DFT results

[r2SCAN] PdRuMoO₆ (space group No. 2): net magnetization = 0.01 μB/atom